Q: What does r2SCAN give for an O atom (bonded to 2 In, 1 Ga and 1 Zn; 3.23 Å from the defect) at an O vacancy holding one H (charge -1; as H on metal; the missing O was bonded to 1 Ga and 3 Zn; nearest metals Zn at 1.6 Å, Zn at 1.8 Å, Ga at 1.9 Å, Zn at 2.0 Å and In at 3.4 Å) in amorphous InGaZnO4 (remark: not checked against measurements; a learned potential made the glass; metals trap two of the electrons, and in HSE06 such forms are almost never as stable as charge +1; without the cell's charged background, about 0.2 eV higher per unit of positive charge; with the core hole its sign may differ)?
A: The initial-state O 1s binding-energy shift (relative to its element's mean in the defect-free film) is 0.09 eV and the initial-state O 1s binding-energy shift (relative to the same atom without the defect) is -0.28 eV.